Simulation summary

ωB97M-V/SMD//B3LYP-D4 with no outer waters gives the [Sn(C$_{2}$H$_{4}$O$_{2}$)(OH)(H$_{2}$O)$_{2}$]⁺ cation in water (distorted seesaw, singlet, ligand bound by 1 carboxyl O, protonated at carboxyl O; ligand, in any protonation state: acetate) a Wiberg bond order of the Sn–O(carboxyl) bond of 0.27, a Wiberg bond order of the Sn–hydroxide bond of 0.58, a lowest Sn–OH2 Wiberg bond index of 0.24 and a largest Wiberg index between tin and any aqua ligand of 0.31.

ωB97M-V/SMD//B3LYP-D4 with no outer waters predicts that [Sn(C$_{2}$H$_{3}$O$_{2}$)(OH)$_{3}$(H$_{2}$O)$_{2}$] (solvent: water) (distorted octahedral, singlet, ligand bound by 1 carboxyl O; ligand, in any protonation state: acetate) has a Wiberg bond order of the Sn–O(carboxyl) bond of 0.43, a Sn–OH Wiberg bond index (min) of 0.61, a highest Wiberg bond index (WBI) between Sn and a hydroxide ligand of 0.62, a lowest Sn–OH2 Wiberg bond index of 0.28 and a largest Wiberg index between tin and any aqua ligand of 0.33.